crystal & space group & system & method & remark & result \\
\hline
homogeneous gas reaction in which SiF$_4$ and TiCl$_4$ swap ligands to yield SiClF$_3$ and TiCl$_3$F & - & - & PW6B95-D3(BJ)//ωB97X-D3(BJ) & not checked against measurements & reaction enthalpy at 298 K 33.6 kJ/mol \\
In-Ga-Zn oxide (amorphous, 3:1:1 metal atomic ratio) & - & O atom (bonded to 3 In and 1 Ga; 2.84 Å from the defect) at an O vacancy with one H 3.6 Å away (charge -1; as H on metal; the missing O was bonded to 3 In; the metals nearest to the vacant site are Ga at 1.7 Å, In at 1.7 Å, In at 2.3 Å, In at 3.1 Å and In at 3.1 Å) & DFT (r2SCAN) & not checked against measurements; a learned potential made the glass; it may ionize in a larger cell; metals trap two of the electrons, and in HSE06 such forms are almost never as stable as charge +1; without the cell's charged background, about 0.2 eV higher per unit of positive charge; with the core hole its sign may differ & initial-state O 1s binding-energy shift (relative to its element's mean in the defect-free film) -0.14 eV; initial-state O 1s binding-energy shift (relative to the same atom without the defect) 0.22 eV \\
In-Ga-Zn oxide (amorphous, 1:4:1 metal atomic ratio) & - & H atom (neighbours Ga at 1.75 Å (which has 4 O), In at 1.95 Å (4 O); nearest O at 2.61 and 2.79 Å) at an O vacancy holding one H (charge +1; as H on metal; the missing O was bonded to 1 In, 1 Ga and 1 Zn; nearest metals Ga at 1.9 Å, In at 2.2 Å, Zn at 2.2 Å, Ga at 3.4 Å and Ga at 3.6 Å) & LAK on r²SCAN geometries & such values missed their lab check, which had only other elements; a learned potential made the glass & quadrupole coupling C_Q of ²H 0.063 MHz; field-gradient asymmetry η 0.21 \\
ZB indium phosphide & - & magnesium incorporated on the indium sublattice neighboring hydrogen in an interstitial position, charge 0, C3v symmetry, local vibrational mode: the 4th highest of 8, mostly of atoms other than the defect's H and Mg & DFT (r2SCAN) & the cell may be too small; may lie within the host's longitudinal optical band & share of the mode's kinetic energy (on a P 2.46 Å from the defect's Mg, the highest in share of 3 such) 0.13; share of the mode's kinetic energy (on a P 2.46 Å from the defect's Mg, the 2nd highest in share of 3 such) 0.13; share of the mode's kinetic energy (on a P 2.46 Å from the defect's Mg, the 3rd highest in share of 3 such) 0.13; share of the mode's kinetic energy (on a nearby P) 0.07 \\
3C-silicon carbide & - & boron incorporated on the carbon sublattice, total magnetic moment 1 μB for q = 0 and 0 μB for q = -1 & DD-r²SCAN & such values missed their lab check & vertical emission energy if radiative (electron capture at charge 0) 1.33 eV; vertical photoionization energy (electron release from charge -1) 2.14 eV; vertical emission energy if radiative (hole capture at charge -1) 0.47 eV; vertical photoionization energy (hole release from charge 0) 1.27 eV \\
cubic Al$_8$SbAs$_7$ & F-43m, no. 216 & cobalt in an interstitial position, alloy with ordered site occupancies & DFT (r2SCAN) & a lower state may be missing & unpaired electrons (charge +1) 2; local moment on the Co atom (charge +1, in its PAW sphere) 1.80 μB \\
the reaction Hf(NH)Br2* + H* → Hf(NH)Br* + HBr* on Hf/N-terminated HfN(100) & - & - & rev-vdW-DF2 & this method missed its lab check; freeing the products takes more than this barrier; the path's real top is probably higher; only an estimate, as no saddle converged; a reactant or product has no intact minimum & activation barrier from the separately adsorbed reactants 2.67 eV \\
C_O + H near the interface of amorphous Al$_2$O$_3$ on amorphous InGaZnO$_4$ & - & 6.9 angstroms inside the InGaZnO$_4$ (amorphous) from interface 1 & DFT (r2SCAN) & one site in one model; includes a wider rearrangement of the stack; an unsure charge correction; not checked against measurements & binding energy (positive if bound) relative to a free H atom (charge +5 before and after) 3.60 eV \\
near-interface C_Si centre for SiO$_2$ on the polar faces of 4H-SiC, interface model 3 & - & within the 4H-SiC layer, 1.6 Å from its C-polar (000-1) face adjoining SiO$_2$ at interface 2, site bonded to 4 C & hybrid DFT (HSE06) & one site in one model; a metastable level; includes a wider rearrangement of the stack; this method missed its lab check; includes rebonding & vertical level above valence band of 4H-SiC (charge -2 to -1) 2.05 eV; relaxation energy after the vertical transition (charge -2 to -1) 0.86 eV; mass-weighted displacement ΔQ between the charge states (-1/-2) 6.2 amu^½ Å \\
SiMe3Cl adsorbed on Ge(111), with one H on each top Ge atom & - & intact molecule, surface coverage 0.80 nm^-2 & HSE06-D3//r²SCAN+rVV10 & not checked against measurements & adsorption energy (negative if bound) -0.41 eV \\
amorphous In-Ga-Zn oxide (In:Ga:Zn = 10:1:1) & - & In atom (with a share of the trapped electrons; neighbours O at 2.11, 2.15, 2.15 and 2.17 Å; nearest metal In at 2.99 Å; 1.99 Å from the defect) at an O vacancy holding one H (charge -1; as H on metal; the missing O was bonded to 4 In; nearest metals In at 2.0 Å, In at 2.0 Å, In at 2.5 Å, In at 2.5 Å and Zn at 3.4 Å) & HSE06 ΔSCF on r²SCAN geometries & not checked against measurements; a learned potential made the glass; it may ionize in a larger cell; metals trap two of the electrons, and in HSE06 such forms are almost never as stable as charge +1; without the cell's charged background, about 0.2 eV higher per unit of positive charge & core-level In 3d binding-energy shift (relative to its element's mean in the defect-free film) -0.67 eV \\
HF attack on an In(OH)$_2$(H$_2$O)-PH$_2$ cluster representing InP with In–P bond rupture in aqueous medium & - & explicit solvation by 2 further H2O, 1 mol dm⁻³ etchant, mechanism in which the metal first coordinates the new ligand & B3LYP-D4/C-PCM & this method missed its lab check; the metal has fewer neighbors than in many solids, so may react far more easily than its film; the metal may hold too few waters; ωB97M-V's barriers on metals are below measured ones & Gibbs energy rise at 25 °C (between the two points that set ωB97M-V's barrier) 96.2 kJ/mol \\
perovskite-phase SrHfO$_3$ with Zn occupying 1 of the Sr sites in 8 formula units & - & σ = 0, Pm, pseudocubic axes sorted a ≤ b ≤ c & r²SCAN+rVV10 & this method missed its lab check & soft-mode frequency along a 229 cm-1; soft-mode frequency along b 190 cm-1; soft-mode frequency along c 189 cm-1; soft-mode share of the ionic permittivity along a 0.16; soft-mode share of the ionic permittivity along b 0.14; soft-mode share of the ionic permittivity along c 0.26 \\
glassy Ga$_2$O$_3$ & - & reaction Ga-O + H2S → Ga-SH + H-O of one molecule with one Ga-O bond, single typical site: bond length 1.88 Å, Ga under attack with 4 O neighbors, departing O with 3 Ga neighbors and angles to the bond of 123° and 136° & PBE0-D3(BJ) on r²SCAN+rVV10 geometries & a learned potential made the glass; the molecule falls apart with no barrier & calculated gap of the cell at Γ (in the product) 3.98 eV \\
dication [Ce(H$_3$SiO$_4$)(OH)(H$_2$O)$_6$]²⁺ in water & - & square antiprismatic, singlet, ligand bound by 1 O, protonated at O ×3; ligand, in any protonation state: silicate & ωB97M-V/SMD//B3LYP-D4 with no outer waters & - & intrinsic atomic orbital charge on Ce 1.41 e; intrinsic atomic orbital charge on the H3SiO4 ligand -0.29 e; intrinsic atomic orbital charge on the hydroxide ligand -0.22 e; mean intrinsic atomic orbital charge per water ligand 0.18 e; intrinsic atomic orbital charge on the most positive H 0.434 e \\
CHC(O)CHC(O)O_ads on platinum (111) & - & - & rev-vdW-DF2 & - & shortest bond from adsorbate C to surface Pt 2.06 Å; shortest bond from adsorbate O to surface Pt 2.12 Å; C-H bond length within the adsorbate 1.10 Å; longest C-C bond length within the adsorbate 1.51 Å; longest C-O bond length within the adsorbate 1.29 Å \\
the gas-phase insertion CuI + SiF2 → Cu(SiF2I) & - & - & transition-state theory with Eckart tunneling on PW6B95-D3(BJ)//ωB97X-D3(BJ) & the same calculation in ωB97M-V missed its lab check on rates; in ωB97M-V at 300 °C it's limited by collisions, so only an upper bound; part of the path wasn't followed, so the barrier may be higher; overstated, as the saddle lies below the reactants; may be far slower at low pressure & log10 of the rate constant in cm³ molecule⁻¹ s⁻¹ (100 °C, high-pressure limit) -9.5; log10 of the rate constant in cm³ molecule⁻¹ s⁻¹ (200 °C, high-pressure limit) -9.4; log10 of the rate constant in cm³ molecule⁻¹ s⁻¹ (300 °C, high-pressure limit) -9.4; log10 of the rate constant in cm³ molecule⁻¹ s⁻¹ (400 °C, high-pressure limit) -9.4 \\
low-cristobalite SiO$_2$(101) with surface fluorine at an areal density of 4.9 nm⁻² & - & Si atom (bonded to 2 N and 2 C) of intact adsorbed SiMe2(NMe2)2, adsorbed at an areal density of 0.61/nm² & r²SCAN on r²SCAN+rVV10 geometries & - & Bader charge of Si (ground state) 2.90 e; Bader charge of Si (with the core hole, counting its charge) 2.30 e; adsorbate's gain of Bader electrons with the core hole (which overstates the charge transfer) 0.07 \\
w-aluminum nitride & - & calcium incorporated on the aluminum sublattice neighboring yttrium incorporated on the aluminum sublattice, charge +1, spin 1, about Cs symmetry, nucleus: Al with 4 N at 1.85 to 1.95 Å, 1.95 Å from the atom with the most spin, mean of 2 alike & r²SCAN on HSE06 geometries & - & quadrupole coupling eQVzz/h of ²⁷Al 8.92 MHz; net spin on the atom (in its Voronoi cell) -0.002 electrons \\
Sb on S's site in free-standing monolayer GaS & - & - & rev-vdW-DF2 & a lower bound, as the guest's own compounds aren't counted; not checked against measurements & formation energy when neutral (Ga-rich, with Sb from solid Sb) 1.37 eV; formation energy when neutral (S-rich, with Sb from solid Sb) 2.65 eV \\
a-In-Ga-O (cation ratio In:Ga = 1:5) & - & O atom (of a hydroxyl; neighbours Ga at 1.91 Å (which has 4 O), Ga at 1.97 Å (5 O); H at 0.999 Å; 1.0 Å from the defect) at interstitial H (charge +1; as a hydroxyl; nearest metals Ga at 2.3 Å, Ga at 2.4 Å, Ga at 2.5 Å, In at 3.1 Å and In at 3.2 Å), broadened by 1 eV, energy scale aligned to the experimental peak of ZnO & r²SCAN with half a core hole & such values missed their lab check; a learned potential made the glass & onset of the O K-edge absorption (where the cross-section reaches 0.25 Mb) 534.32 eV; centroid of the O K-edge absorption (over 528 to 548 eV) 540.35 eV; peak energy of the O K-edge absorption (1st of 2 peaks) 536.3 eV; peak energy of the O K-edge absorption (2nd of 2 peaks) 540.2 eV \\
cubic niobium carbide (NbC) & Fm-3m, no. 225 & B$_{i}$ migration & RPBE on rescaled r²SCAN geometries & not checked against measurements & migration barrier for diffusion in three dimensions (without zero-point energy) 1.27 eV; migration barrier for diffusion in three dimensions (with zero-point energy from r2SCAN) 1.27 eV \\
V_O near the Al$_2$O$_3$/GaN(0001) interface & - & 1.1 Å into the amorphous Al2O3 from interface 1, the Ga face, (0001), of GaN against Al2O3, total charge +2, reaction: H in the O vacancy + H on a nearby anion → the vacancy + H2 & HISS & one path at one site in one model; not checked against measurements & forward barrier 0.73 eV; reverse barrier 0.41 eV; reaction energy (final less initial state) 0.32 eV \\
amorphous Y2O3 & - & one Ar atom, at one cell's bottleneck, in a ring of 5 Y and 5 O atoms, centred 1.91 Å from the nearest atom of the undisturbed glass, closest contact Ar to O 2.38 Å & r²SCAN+rVV10 & a learned potential made the glass; bonds of the glass change & length of the hop over the barrier 4.1 Å; largest net move of an atom of the glass in the hop over the barrier 1.2 Å; barrier of that single hop from its shallower side (at coarser settings) 0.92 eV; barrier of that single hop from its deeper side (at coarser settings) 1.93 eV \\